DFT results

Within r²SCAN, As vacancy close to the In$_{0.5}$Ga$_{0.5}$As(110)/Al$_2$O$_3$ interface (7.1 Å into the In0.5Ga0.5As from interface 1, the upper (110) face of In0.5Ga0.5As against Al2O3, at a site bonded to 2 Ga + 2 In) (remark: one site in one model; one charge is only metastable; includes a wider rearrangement of the stack; the same calculation in HSE06 missed its lab check) is found to have a transition level above valence band of In0.5Ga0.5As (-1/-2) of 0.84 eV, a transition level above valence band of In0.5Ga0.5As (-1/-3) of 0.81 eV and a transition level above valence band of In0.5Ga0.5As (-2/-3) of 0.77 eV.